Computed values

According to DFT (PBE), In₂PAs in R3m, #160 ((0001) in-plane biaxial strain of +1.2%) has an energy difference ΔE with respect to the unstrained lattice of 2.772 meV per atom and an average in-plane normal stress (+ tensile, − compressive) of 1.308 GPa.